First-principles data

Calculations on a neutral C vacancy (next to 3 Nb and 1 Si) in NbSiC2 [R3m] (28-atom cell) with r²SCAN yield a mean outward relaxation of the nearest neighbours around the defect of 0.019 angstrom and a largest atomic shift in the host crystal of 0.477 angstrom. Calculations on neutral antisite W on the Mo sublattice (W_Mo) (site 1 of 3) in ordered W0.25Mo0.75Se2 [Pmm2, no. 25] (24-atom simulation cell) with PBE+D3(BJ) yield a mean outward relaxation of the nearest neighbours around the defect of 0.003 angstrom and a largest atomic shift in the host crystal of 0.005 angstrom. With PBE+D3(BJ), we obtain for SbI4 [Imma, no. 74] (remark: doubtful) an electronic density of states near the Fermi level (within about 0.4 eV) of 0.699 states/eV per atom. Calculations on Ta substituting for Hf (Ta_Hf) (site 3 of 3) in Hf5Zr2N7 [Immm, no. 71] (20% Ta doping) with r²SCAN yield an electronic density of states near the Fermi level (within about 0.4 eV) of 0.315 states/eV per atom. Experiment gives HfTiO4 (orthorhombic, Pbcn) an optical gap of 3.42 eV (nanostructure, nanocrystalline sputtered film, allowed indirect transition, optical transmission). Calculations on HfTiO4 [P21] with GGA-PBEsol yield a theoretical maximum gap around the Fermi energy of 2.661 eV and a theoretical HOMO-LUMO energy gap ΔE_HL of 2.661 eV. Calculations on a neutral Al-on-Ca antisite in C15 CaAl2 [Fd-3m] (24-atom cell, Al-rich) with LDA yield an energy of formation of 0.60 eV. Experimentally, bulk GaN (P63mc) has a band gap of 3.39 eV (bulk). Calculations on the (10-10) wurtzite gallium nitride surface [P6_3mc, no. 186] (t_film = 11.2 Å) with PBE0@PBE yield a theoretical E_g (direct) of 3.304 eV. Calculations on ordered Cs0.5Rb0.5H [P4/mmm, no. 123] with GGA-PBEsol yield a density of 3.197 g/cm3, a mean nearest-neighbour (NN) spacing of 3.055 angstrom, an average distance from Rb to its 6 nearest neighbors of 3.059 angstrom and an average distance from Cs to its 6 nearest neighbors of 3.059 angstrom. Calculations on the (0001) Fe3Sn surface [P6_3/mmc, no. 194] (t_film = 8.5 Å) with GGA-PBEsol yield an electronic density of states near the Fermi level (within about 0.2 eV) of 0.753 states/eV per atom, a degree of spin polarisation around E_F of -29.78 % and a highest spin magnetic moment among all atomic sites of 2.371 μB. With GGA-PBE, we obtain for the (100) surface of VW [Cmmm] (9.3 Å film) an E_surf of 3.53 J/m². With GGA-PBE, we obtain for Cd2Hg2TeSSe2 [Pm] a mixing energy relative to CdHgSSe and CdHgTeSe in the R3m structure of 9.473 meV per atom. Calculations on the (0001) surface plane of quartz (silica) [P3_221, no. 154] (t_film = 5.4 Å) with GGA-PBEsol yield a mean nearest-neighbour (NN) spacing of 1.586 angstrom, an extent of the slab's atomic coordinates along the surface normal of 4.516 angstrom and a minimum distance between any two atoms of 1.530 angstrom.